Calculated properties

With PET-OMat-S (machine-learned potential), we obtain for Fe2Co3Pt2Ni (I-4m2) a bulk elastic modulus of 152 GPa. With r²SCAN, we obtain for monoclinic In2Sc3GaN6 (Pm) a bulk elastic modulus of 195 GPa. Calculations on orthorhombic Pt3Cu7 (Amm2) with EAM (force field) yield a bulk elastic modulus of 150 GPa. Calculations on monoclinic Cd5SSeTe3 (Cm) with Stillinger-Weber (force field) yield a bulk elastic modulus of 48 GPa. Calculations on cubic W2CrMn (Fm-3m) with AM05 yield a bulk elastic modulus of 313 GPa. With HSEsol, we obtain for tetragonal Sc2OsAu (P4/mmm) a bulk elastic modulus of 144 GPa. With r²SCAN, we obtain for trigonal Sr2In6Si (P-3m1) a bulk elastic modulus of 43 GPa. With r²SCAN, we obtain for Hf2CBi (P63/mmc) a bulk elastic modulus of 137 GPa. With PET-OMat-S (machine-learned potential), we obtain for tetragonal ZrRuZn5 (P4/mmm) a bulk elastic modulus of 97 GPa. With Stillinger-Weber (force field), we obtain for tetragonal Hg2ZnSTe2 (I-4m2) a bulk elastic modulus of 51 GPa. With GGA-PBEsol, we obtain for rhombohedral Mg2LuTaO6 (R3) a bulk elastic modulus of 156 GPa. With MACE-MPA-0 (machine-learned potential), we obtain for BaBiN3 (Pm-3m) (on the lattice of BaBiO3) a bulk elastic modulus of 80 GPa.